DFT results

With DFT (PBEsol), we obtain for NbPtIn (F4̄3m) an electron effective mass of 0.12 m₀.
Calculations on BaPtAuGe₂ (I4̄m2) with PET-OMAD-S (machine-learned potential) yield a formation enthalpy of -0.59 eV/atom.
With DFT (PBEsol), we obtain for Rb₂NaInI₃Cl (Pm) a relative permittivity εr (electronic contribution, averaged over directions) of 3.634 and a long-wavelength refractive index n∞ averaged over polarisation directions of 1.906.
With G0W0+BSE, we obtain for InMnGaF₆ (P312) a lowest direct exciton binding energy of 1.697 eV and a refractive index n at 589 nm with electron-hole interaction of 1.554.
With r2SCAN meta-GGA, we obtain for AuRh (P6̄m2) (on the lattice of IrRh) a density of electronic states g(E) within roughly 0.2 eV on either side of the Fermi level of 1.164 states/eV per atom, a spin polarization around the Fermi energy of -44.67 %, a largest on-site spin moment of 0.665 Bohr magnetons, a Drude ħω_p (rms average over x, y and z) of 6.840 eV, a Drude plasma frequency for light polarized in the basal plane of 6.905 eV and a free-carrier plasma energy in the c direction of 6.710 eV.
Calculations on Ti₄LiAg (P4/mmm) with DFT (PBEsol) yield a formation enthalpy of 0.03 eV/atom.
Calculations on NiCu (Pm3̄m) with r2SCAN meta-GGA yield a mass density of 9.300 g/cc, a mean NN distance of 2.420 Å, a lattice parameter a of 2.795 Å and an average Cu-site bond length (8 nearest neighbors) of 2.420 Å.
With PET-OMat-S (machine-learned potential), we obtain for ordered In₀.₂₅Al₀.₇₅P₀.₇₅As₀.₂₅ (Amm2) (at 1 GPa) a V/N of 22.5 Å^3/atom.
Calculations on Ca₃CoC₄ (C2/m) (-1% biaxial strain in the (100) plane) with PET-OMat-S (machine-learned potential) (remark: doubtful: it relaxed to a cell whose proportions differ from the given one's by over 8%; without LO-TO splitting) yield a highest-frequency Γ mode without LO–TO splitting of 1636 cm⁻¹.
With DFT (PBEsol), we obtain for Rb₂Na₂HgP₂ (R3̄m) (remark: doubtful) a harmonic average of the effective mass of holes over crystal directions of 1.380 m₀.
Calculations on YAgSSe (Cmm2) with r2SCAN meta-GGA yield a static εr of 17.3.
Calculations on Zr₃Sn (Pmmn) with r2SCAN+D3(BJ) yield a calculated electronic band gap of 0.00 eV. Measurements on Zr3Sn (A15, Pm-3n) find a band gap of 0 eV (a metal, no gap).
With PET-MAD-S 1.6 (machine-learned potential), we obtain for Au₂AgZn (P4/mmm) (at 12 GPa) a softest optical mode frequency at q = 0 (negative if unstable) of 73.93 cm⁻¹.
Calculations on Mg3Nb2O8 (R-3m) (on the lattice of Mg3V2O8) with r2SCAN meta-GGA (remark: without LO-TO splitting) yield a highest-frequency Γ mode without LO–TO splitting of 911 cm⁻¹.
With rSCAN, we obtain for ScSbSe (P4/nmm) a density of electronic states g(E) within roughly 0.2 eV on either side of the Fermi level of 0.424 states/eV per atom.
With r2SCAN meta-GGA, we obtain for ordered ZnGa₀.₅Al₀.₅ (C2/m) (at 8 GPa) a softest optical mode frequency at q = 0 (negative if unstable) of 86.23 cm⁻¹.
Calculations on Y₂PtCu (P4/mmm) with PET-MAD-S 1.6 (machine-learned potential) yield an elastic stiffness c44 of 35.62 GPa, a polycrystalline Poisson's ratio ν (Hill average) of 0.325, a longitudinal acoustic velocity (polycrystalline average) of 3.907 km s⁻¹, a transverse elastic wave velocity in the polycrystal of 1.990 km s⁻¹ and a Debye characteristic temperature from elastic data of 240.9 K.
With HSE06 hybrid DFT, we obtain for Sc₃Pt₂Ga (P4/mmm) a formation enthalpy of -1.16 eV/atom.
Calculations on Ba₂GaVO₆ (Fm3̄m) with DFT-LDA yield an electron effective mass of 1.49 m₀.
With PET-OMAD-S (machine-learned potential), we obtain for B₃P₂Bi (P3m1) (remark: without LO-TO splitting) a highest-frequency Γ mode without LO–TO splitting of 799 cm⁻¹.
With r2SCAN+D3(BJ), we obtain for CaAgTeI (R3̄m) a formation enthalpy of -1.29 eV/atom.
Calculations on V₂Os (P3̄m1) with SevenNet-l3i5 (machine-learned potential) (remark: without LO-TO splitting) yield a highest-frequency Γ mode without LO–TO splitting of 234 cm⁻¹.
With PET-OMat-S (machine-learned potential), we obtain for Nb2WVC4 (P3m1) a bulk modulus of 299 GPa.
With PET-OMat-S (machine-learned potential), we obtain for InGaAl₄P₂As₄ (Cm) a softest optical mode frequency at q = 0 (negative if unstable) of 62.78 cm⁻¹.